Simulation summary

Crystal  Symmetry  Functional  Enthalpy of formation [eV per atom]
MnPtO4  #109  r2SCAN  -1.30
Ni5Al4Si6  #139  r2SCAN  -0.47